Calculated properties

Formula, Symmetry, Case, Theory, Remark, Result
Rh2ZnSn4, R-3m, "(10-11) surface, 3.7 Å film", DFT-PBEsol, -, work function 4.3 eV
Sc4PtZn2Ga, "R-3m, rhombohedral", "neutral scandium antisite on the zinc site (Sc_Zn), 32 atoms per supercell, pure elements as reference", hybrid DFT (HSE06), doubtful: it includes the strain energy of another functional's geometry, formation energy 1.5 eV
Hf2TiGeO8, "P2/m, monoclinic", "neutral fluorine interstitial defect (F_i), 24 atoms per supercell, pure elements as reference", DFT (r2SCAN), -, formation energy 1.5 eV
Sc2Ag3, "I4/mmm, tetragonal", "cadmium substituting for silver (Cd_Ag) (next to 9 Ag and 5 Sc), substituted fraction x = 1/15", DFT (r2SCAN), -, lattice constant a 3.505 Å; lattice constant c 15.71 Å; mean distance from the doped site to its 14 nearest neighbours 3.119 Å; change in volume per atom 0.762 %
Sc3TaNb2C6, C2/m, "(010) surface, 14.3 Å film", DFT (r2SCAN), -, surface energy 3.1 J/m2
MgAg6Al, "P4/mmm, tetragonal", "neutral magnesium antisite on the aluminum site (Mg_Al), 32-atom supercell", DFT-PBEsol, -, density of states within about 0.4 eV of the Fermi level 0.285 states/eV per atom
Ir4Ni, "C2/m, monoclinic", "manganese substituting for iridium (Mn_Ir), substituted fraction x = 1/24", DFT (r2SCAN), doubtful, substitution energy -1.0 eV
SrIr2In2, "P4/nmm, tetragonal", "neutral indium antisite on the iridium site (In_Ir) (4-fold site), 30-atom supercell", DFT-PBEsol, -, density of states within about 0.4 eV of the Fermi level 0.472 states/eV per atom
Hf2Nb2Zn, I4/mmm, "(110) surface, 9.4 Å film", PET-OMAD-S (machine-learned potential), -, surface energy 1.8 J/m2
Ge, "P4_32_12, tetragonal", -, PBEsol0, -, calculated widest gap near the Fermi level 1.682 eV; calculated gap between filled and empty levels 1.682 eV
zinc-blende ZnS, -, "silicon substituting for sulfur (Si_S), substituted fraction x = 1/16", SCAN, doubtful: it includes the strain energy of another functional's geometry, substitution energy 5.1 eV
W3MoS2Te6, "Pmm2, orthorhombic", "neutral sulfur antisite on the molybdenum site (S_Mo), 48 atoms per supercell, pure elements as reference", hybrid DFT (HSE06), doubtful: it includes the strain energy of another functional's geometry, formation energy 4.8 eV
MgSc2Mn, "P4/mmm, tetragonal", "(110) surface, 4.5 Å slab", LDA+SOC, -, net magnetic moment 0.5 μB/atom
Na3GaI4, "I4/mmm, tetragonal", "(100) surface, 6.4 Å slab", HSE12, doubtful: it includes the strain energy of another functional's geometry, surface energy 0.1 J/m2
TiSnPtS6, Cm, "sheet, 1 layer", HSEsol, -, calculated band gap 1.7 eV
Ti2CN, "P3m1, trigonal", "neutral titanium vacancy (V_Ti) (site 5 of 6), 48 atoms per supercell, pure elements as reference", hybrid DFT (HSE06), doubtful: it includes the strain energy of another functional's geometry, formation energy 5.5 eV